Computed values

LAK on r²SCAN geometries run on low-density amorphous InGaZnO4 (4.75 g/cm³), O atom (bonded to 1 In, 1 Ga and 1 Zn at 1.78 to 2.16 Å), defect-free quenched configuration #8 (remark: such values missed their lab check; a learned potential made the glass) finished: quadrupole coupling C_Q of ¹⁷O = 4.37 MHz